{"compound": "monoclinic HfO2", "space_group": "P21/c", "system": "N on O's site next to Ta on Hf's site, charge +1, spin 1/2, on the O site with 3 Hf at a mean 2.08 Å, about C1 symmetry, nucleus: Hf with 6 O at 2.05 to 2.24 Å and 1 N at 2.16 Å, 2.16 Å from the atom with the most spin", "method": "PBEsol on HSE06 geometries", "remark": "this charge is never the stable one", "Voronoi atomic spin population ρ [electrons]": 0.003}